r2SCAN+rVV10 gives the band of the symmetric Si-C stretch of CH3 bonded to Si (mixed with the symmetric Si-O stretch of O bonded to two Si; one mode per cell) at the reacting site after the step O-H* + SiMe3(NMe2) → O-SiMe3* + HNMe2 on α-quartz SiO2(10-10) surface with 7.6 vicinal silanols/nm² (cell area 1.3 nm²) (remark: the product may have lower forms; less sure, as it couples to atoms that were held) a contribution of the assigned motion to the band of 58 %.